Simulation summary

1. P_i in the subsurface of the TiN(100) face, energetically most favourable site 2.15–4.3 Å into the slab, at 1.4 P atoms per square nanometre: rev-vdW-DF2 (remark: metastable, as a structure with a displaced host atom lies over 1 eV lower) vibrational wavenumber of P in the frozen host (lowest of its three modes) 301 cm^-1, frequency ν of the second stiffest of the three localized P modes with the host held fixed 404 cm^-1, largest of the three phosphorus vibration frequencies in the rigid-lattice approximation 646 cm^-1